Computed values

Q: What does ωB97X-D3(BJ) give for the gas-phase protolysis Ga(C2H5)2(CH3O) + CH3OH → Ga(C2H5)(CH3O)2 + C2H6?
A: The Ga-O bond length in the first product (bond formed by the reaction) is 1.79 Å, the MBO(Ga–O) for the new bond in the first product is 1.04, the partial atomic charge (Hirshfeld) on Ga in product 1 is 0.60 e, the distance between the newly bonded H and C atoms in the second product is 1.10 Å and the Mayer bond order of the new H-C bond in the second product is 0.98.

Q: What does r2SCAN meta-GGA give for Si (P6$_3$/mmc) (hexagonal-diamond structure, in shear on (10-10) along [-12-10], other stresses relaxed)?
A: The relative volume change at 21% shear strain is -1.5 %, the relative volume change at 24.5% shear strain is -2.2 %, the relative volume change at 28% shear strain is -3.0 % and the relative volume change at 31.5% shear strain is -4.1 %.

Q: What does r²SCAN ΔSCF on r²SCAN+rVV10 geometries give for a surface O atom (bonded to Si, and to Sb of the adsorbate; 0.3 Å below the adsorbate-free surface's top heavy atom) beside the adsorbed product of the step O-Sb(OEt)2* + H → O-Sb(OEt)* + EtOH (earlier: Sb(OEt)3 binds at O-H and loses OEt as EtOH) on α-cristobalite SiO$_2$ (101) with silanol number α$_{OH}$ = 4.9 nm⁻² (single silanols) (adsorbed at an areal density of 0.61/nm²) (remark: its lab check passed, but had no case like this; the product may have lower forms; less sure, as electrons probably drifted into a level that the hole pulls down)?
A: The BE(O 1s) relative to E$_{vac}$ of the surface prior to adsorption (single-line experimental calibration) is 536.92 eV, the O 1s BE shift from the substrate signal is -1.05 eV and the relaxation contribution to the O 1s chemical shift with respect to the substrate peak is -0.68 eV.

Q: What does DFT (PBEsol) give for Re2 cluster on Ti(0001) (lowest-energy 2D structure, lying flat) (remark: includes a change of the slab's own moment; the program warned about an electronic state; the slab's magnetism may be an artefact)?
A: The shortest intracluster Re–Re distance is 2.56 Å, the distance to the nearest surface Ti atom is 2.37 Å, the net spin magnetization of the cluster by Hirshfeld partitioning is 0.0 μ_B and the adhesion energy from a single-point free-cluster reference at the supported geometry (positive if bound) is 12.63 eV.

Task: estimate the rev-vdW-DF2 result for chlorine-assisted abstraction CH$_3$CH$_2$OH* + Cl* → CH$_3$CH$_2$O* + HCl* on Mo(110) precovered with 8.0 Cl per nm² (surface cell area 1.12 nm²) (remark: this method missed its lab check on clean surfaces' barriers; the layer rearranges into a higher form than its reference, and a lower one may exist; the barrier may be too high, as the path starts above the reactants' lowest state).
Answer: transition-state energy relative to the separately adsorbed reactants 1.40 eV

Task: estimate the r²SCAN+rVV10 result for a cluster of 3 Nb atoms on a MoTe$_2$ monolayer (lowest-energy 2D structure, lying flat).
Answer: shortest intracluster Nb–Nb distance 2.48 Å, distance to the nearest surface Te atom 2.69 Å, overall charge state of the cluster from Bader charge analysis 1.39 e, net spin magnetization of the cluster by Hirshfeld partitioning 0.9 μ_B and adhesion energy from a single-point free-cluster reference at the supported geometry (positive if bound) 4.02 eV

Task: estimate the r2SCAN meta-GGA result for Ta substituting for Al at the (211) twin boundary in θ-CuAl2 (most stable site, one solute atom per 0.74 nm²).
Answer: distance between the tantalum solute and its closest aluminum neighbor 2.66 Å, distance between the tantalum solute and its closest copper neighbor 2.69 Å, net atomic charge of the Ta solute (Bader) 0.32 e and site volume of the Ta solute from Voronoi tessellation 15.7 Å^3

Q: What does HSE06 hybrid DFT give for interstitial O near the a-HfO$_2$/a-In$_2$O$_3$ interface (a-HfO$_2$ side, 0.3 Å from interface 2, nearest neighbors 1 Hf and 2 O (q = +2), 3 Hf (q = -2)) (remark: one site in one model; a metastable level; the glass itself may hold the carrier; this method missed its lab check; includes rebonding)?
A: The vertical trap level E$_T$ − E$_V$(a-In$_2$O$_3$) for charge +1 → 0 is 2.32 eV, the E$_{rel}$ (q: +1 → 0, after the vertical transition) is 1.99 eV and the mass-weighted distortion ΔQ (+1/0) is 13.3 amu^½ Å.